First-principles data

| Formula | Space group | Method | Result |
|---|---|---|---|
| Ba2Co3N2 | Cmce | r²SCAN shifted to the HSE06 gap | theoretical onset above band gap 0.08 eV; onset of direct absorption at 10 per μm 0.74 eV; direct absorption at 589 nm 40 per μm; efficiency of an ideal solar cell 0.5 μm thick by direct absorption 0.3 % |
| AsBiCa₂Rb₂ | P4mm | r²SCAN shifted to the HSE06 gap with spin–orbit coupling | refractive index at 589 nm (across c) 3.07; refractive index at 589 nm (along c) 3.22 |